Relaxed structures from a DFT study of the gas-phase protolysis BBr3 + CH3C(O)OH → BBr2OC(CH3)(O) + HBr

They can include metastable forms and fragments. Learned potentials proposed many of the starting structures.

A free molecule (1 B, 2 Br, 2 C, 3 H and 2 O atoms, singlet), relaxed in ωB97X-D3(BJ):
10
pbc="F F F"
C -0.95 -0.789 1.115
H -1.078 -1.793 0.685
H -1.836 -0.502 1.694
H -0.065 -0.819 1.768
C -0.715 0.205 0.017
O -1.332 1.199 -0.21
O 0.337 -0.196 -0.806
B 1.367 0.571 -1.224
Br 2.445 -0.101 -2.646
Br 1.828 2.225 -0.394

The reactants' complex (1 B, 3 Br, 2 C, 4 H and 2 O atoms, singlet), relaxed in ωB97X-D3(BJ):
12
pbc="F F F"
Br -3.362 0.118 0.862
B -1.848 -0.197 -0.34
Br -1.665 -2.086 -0.939
Br -1.905 1.041 -1.945
C 1.725 0.145 1.026
H 2.632 0.578 0.588
H 1.419 0.676 1.936
H 1.921 -0.907 1.292
C 0.608 0.145 0.042
O -0.576 0.123 0.469
O 0.931 0.136 -1.207
H 0.121 0.228 -1.783
